Computed values

| Crystal | Space group | observed | Theory | Remark | Formation energy per atom [eV atom⁻¹] |
|---|---|---|---|---|---|
| Zr2InC | No. 160 | - | PBEsol | - | -0.8 |
| VPd | Pmma | - | MS-B86bl | doubtful: it includes the strain energy of another functional's geometry | -0.2 |
| Na2H2SSe | No. 6 | - | rSCAN | doubtful: it includes the strain energy of another functional's geometry | -0.8 |
| Sr2SiO4 (strontium orthosilicate) | No. 70 | Sr2SiO4 (phase not stated): formation enthalpy = -2305 kJ/mol | r2SCAN+D3(BJ)-ATM | - | -3.3 |
| HgF2 | Pnma | HgF2 (Fm-3m): formation enthalpy = -400 kJ/mol (298 K) | r2SCAN+SOC | - | -1.6 |
| MoAlC | No. 129 | - | LAK | doubtful: it includes the strain energy of another functional's geometry | 0.2 |
| V2Te | No. 129 | - | rVV10 | - | -0.1 |
| BaLaIr2Ge2 | No. 99 | - | vdW-DF-C09 | - | -0.7 |
| Nb3CN2 | No. 189 | - | WC | doubtful: it includes the strain energy of another functional's geometry | -1.0 |
| Ga2Al5P4Bi3 | No. 160 | - | r2SCAN | - | -0.3 |
| PbGe3Se2Te2 | No. 8 | - | PBEsol | - | -0.2 |
| Cd5S4Te | No. 160 | - | LDA | - | -0.6 |
| MgCd2Zn2Se5 | No. 160 | - | PBEsol | - | -0.7 |
| Pd2InSn | No. 123 | - | N12 | - | -0.6 |
| Pt2CuZn | No. 139 | - | PBEsol | - | -0.4 |
| RbBaAs | No. 216 | - | r2SCAN | - | -0.9 |
| KInSe | No. 63 | - | HSE06 | - | -0.6 |
| Y2ZrRh3 | No. 164 | - | r2SCAN | - | -0.9 |
| Cu3TaSSe3 | No. 160 | - | PET-MAD-S 1.6+D3(BJ) (machine-learned potential) | - | -0.6 |
| NaGaGeSe2S2 | No. 5 | - | PET-OMAD-S (machine-learned potential) | - | -0.6 |
| Fr2CuAgTiSe4 | No. 21 | - | PET-MAD-S 1.6+D3(BJ) (machine-learned potential) | - | -1.1 |
| MgZr2Au3 | No. 123 | - | mBEEF | - | -0.7 |
| LiCdSeI | R3m | - | PBEsol | - | -0.9 |
| Cd4SSe3 | No. 47 | - | SevenNet-0 (machine-learned potential) | - | -0.5 |
| Mg2TiO4 (magnesium orthotitanate) | No. 164 | Mg2TiO4 (Fd-3m): formation enthalpy = -2164 kJ/mol (298 K) | PBEsol | - | -2.9 |
| Ag2TeCl6 | No. 148 | - | HSE06+D3(BJ) | - | -0.6 |
| Pt2RhAuZn2 | No. 139 | - | SOGGA | - | -0.3 |
| Rb2InBiI6 | No. 148 | - | MS-B86bl | - | -0.9 |
| Sb4AlN5 | No. 160 | - | PBEsol | doubtful: two programs disagree under PBEsol | 0.3 |
| AsSe2S3F | No. 1 | - | r2SCAN+D3(BJ) | - | -0.4 |
| MgCd2SeTe2 | No. 8 | - | PBEsol | - | -0.6 |
| CdSiO3 (cadmium metasilicate) | No. 72 | CdSiO3 (phase not stated): formation enthalpy = -271.06 kcal/mol, or -2.3509 eV/atom (298 K) | MACE-MPA-0 (machine-learned potential) | - | -2.2 |